Computed values

4H-SiC, rhenium-for-silicon substitution, 4H polytype, charge 0, spin 1/2, on the hexagonal site of Si, about Cs symmetry, nucleus: C with 3 Si at 1.88 Å and 1 Re at 2.00 Å, 2.0 Å from the atom with the most spin, mean of 3 alike | PBEsol on HSE06 geometries (remark: a mean over unlike nuclei or directions) | isotropic ¹³C hyperfine coupling a -9.80 MHz | axial ¹³C hyperfine coupling b (A∥ = a + 2b) 1.73 MHz | net spin on the atom (in its Voronoi cell) 0.029 electrons
C (space group Fd-3m), In on C's site, charge +1, spin 1, about C3v symmetry, nucleus: C with 3 C at 1.50 Å and 1 In at 1.88 Å, 3.14 Å from the atom with the most spin | r2SCAN on HSE06 geometries (remark: in a test radical the isotropic part was over 25% off the all-electron value) | isotropic ¹³C hyperfine coupling a -3.64 MHz | axial ¹³C hyperfine coupling b (A∥ = a + 2b) -0.98 MHz